First-principles data

According to PBEsol+D3(BJ), cubic Ga$_{4}$PN$_{3}$ (P-43m) (remark: doubtful: it includes the strain energy of another functional's geometry) has an energy relative to the composition-weighted average of GaP and GaN in their F-43m forms of 203.8 meV per atom.
According to LDA, tetragonal Ga$_{2}$PN (P-4m2) has an energy relative to the composition-weighted average of GaP and GaN in their F-43m forms of 240.8 meV per atom.